Computed values

crystal & symmetry & functional & result \\
\hline
Hf$_{2}$NiGeSi & C2/m & r2SCAN & Hf 5d projected DOS at the Fermi level (states/eV per Hf atom) 0.88; Ni 3d projected DOS at the Fermi level (states/eV per Ni atom) 0.52; Ge 4s projected DOS at the Fermi level (states/eV per Ge atom) 0.007; Ge 4p projected DOS at the Fermi level (states/eV per Ge atom) 0.13; Si 3p projected DOS at the Fermi level (states/eV per Si atom) 0.14 \\
Na2U2HfS6 & C2/m & r2SCAN & U 6d projected DOS at the Fermi level (states/eV per U atom) 0.027; U 5f projected DOS at the Fermi level (states/eV per U atom) 0.30; Hf 5d projected DOS at the Fermi level (states/eV per Hf atom) 0.030; S 3p projected DOS at the Fermi level (states/eV per S atom) 0.014 \\
Y2NiC4 & Ibam & r2SCAN & Y 4d projected DOS at the Fermi level (states/eV per Y atom) 0.26; Ni 3d projected DOS at the Fermi level (states/eV per Ni atom) 0.31; C 2p projected DOS at the Fermi level (states/eV per C atom) 0.12 \\
Ti$_{5}$Pd$_{5}$Cu$_{2}$ intermetallic & C2/m & r2SCAN & Ti 3d projected DOS at the Fermi level (states/eV per Ti atom) 0.87; Pd 4d projected DOS at the Fermi level (states/eV per Pd atom) 0.18; Cu 3d projected DOS at the Fermi level (states/eV per Cu atom) 0.11 \\
Y7Ni2S2 & Imm2 & r2SCAN & Y 4d projected DOS at the Fermi level (states/eV per Y atom) 0.74; Ni 3d projected DOS at the Fermi level (states/eV per Ni atom) 0.28; S 3p projected DOS at the Fermi level (states/eV per S atom) 0.049 \\
Y$_{2}$In$_{5}$Ge (yttrium indium germanide) & Pmmm & r2SCAN & Y 4d projected DOS at the Fermi level (states/eV per Y atom) 0.41; In 5s projected DOS at the Fermi level (states/eV per In atom) 0.096; In 5p projected DOS at the Fermi level (states/eV per In atom) 0.24; Ge 4s projected DOS at the Fermi level (states/eV per Ge atom) 0.065; Ge 4p projected DOS at the Fermi level (states/eV per Ge atom) 0.27 \\
Ba$_{2}$PdGe$_{2}$ (barium palladium germanide) & C2/m & r2SCAN & Ba 5d projected DOS at the Fermi level (states/eV per Ba atom) 0.34; Pd 4d projected DOS at the Fermi level (states/eV per Pd atom) 0.20; Ge 4s projected DOS at the Fermi level (states/eV per Ge atom) 0.008; Ge 4p projected DOS at the Fermi level (states/eV per Ge atom) 0.53 \\
VZnSn$_{4}$ intermetallic & P4/mcc & r2SCAN & V 3d projected DOS at the Fermi level (states/eV per V atom) 0.92; Zn 3d projected DOS at the Fermi level (states/eV per Zn atom) 0.013; Sn 5s projected DOS at the Fermi level (states/eV per Sn atom) 0.079; Sn 5p projected DOS at the Fermi level (states/eV per Sn atom) 0.32 \\
CaNbRu$_{2}$ intermetallic & P4/mmm & r2SCAN & Ca 3d projected DOS at the Fermi level (states/eV per Ca atom) 0.17; Nb 4d projected DOS at the Fermi level (states/eV per Nb atom) 0.22; Ru 4d projected DOS at the Fermi level (states/eV per Ru atom) 0.35 \\
ZrRhGa2 & Cmcm & r2SCAN & Zr 4d projected DOS at the Fermi level (states/eV per Zr atom) 0.80; Rh 4d projected DOS at the Fermi level (states/eV per Rh atom) 0.42; Ga 4s projected DOS at the Fermi level (states/eV per Ga atom) 0.016; Ga 4p projected DOS at the Fermi level (states/eV per Ga atom) 0.20 \\
Sr$_{2}$Pd$_{3}$PtAs$_{4}$ (strontium palladium platinum arsenide) & P$\bar{4}$m2 & r2SCAN & Sr 4d projected DOS at the Fermi level (states/eV per Sr atom) 0.35; Pd 4d projected DOS at the Fermi level (states/eV per Pd atom) 0.35; Pt 5d projected DOS at the Fermi level (states/eV per Pt atom) 0.54; As 4s projected DOS at the Fermi level (states/eV per As atom) 0.049; As 4p projected DOS at the Fermi level (states/eV per As atom) 0.52 \\
Mg$_{4}$Sn$_{2}$Bi intermetallic & P2$_{1}$/m & r2SCAN & Sn 5s projected DOS at the Fermi level (states/eV per Sn atom) 0.046; Sn 5p projected DOS at the Fermi level (states/eV per Sn atom) 0.68; Bi 6s projected DOS at the Fermi level (states/eV per Bi atom) 0.024; Bi 6p projected DOS at the Fermi level (states/eV per Bi atom) 0.52 \\
BiSc$_{2}$TeO$_{8}$ & Cmmm & r2SCAN & Bi 6s projected DOS at the Fermi level (states/eV per Bi atom) 0.29; Bi 6p projected DOS at the Fermi level (states/eV per Bi atom) 0.011; Sc 3d projected DOS at the Fermi level (states/eV per Sc atom) 0.035; Te 5s projected DOS at the Fermi level (states/eV per Te atom) 0.007; Te 5p projected DOS at the Fermi level (states/eV per Te atom) 0.001; O 2p projected DOS at the Fermi level (states/eV per O atom) 0.091 \\
Ba$_{8}$RhAg$_{2}$Au intermetallic & P2/m & r2SCAN & Ba 5d projected DOS at the Fermi level (states/eV per Ba atom) 0.66; Rh 4d projected DOS at the Fermi level (states/eV per Rh atom) 0.11; Ag 4d projected DOS at the Fermi level (states/eV per Ag atom) 0.015; Au 5d projected DOS at the Fermi level (states/eV per Au atom) 0.017 \\
PdAg$_{3}$Au$_{8}$ intermetallic & P$\bar{1}$ & r2SCAN & Pd 4d projected DOS at the Fermi level (states/eV per Pd atom) 0.31; Ag 4d projected DOS at the Fermi level (states/eV per Ag atom) 0.045; Au 5d projected DOS at the Fermi level (states/eV per Au atom) 0.081 \\
Ti$_{4}$Pt$_{5}$Zn intermetallic & P4/mmm & r2SCAN & Ti 3d projected DOS at the Fermi level (states/eV per Ti atom) 0.76; Pt 5d projected DOS at the Fermi level (states/eV per Pt atom) 0.19; Zn 3d projected DOS at the Fermi level (states/eV per Zn atom) 0.006 \\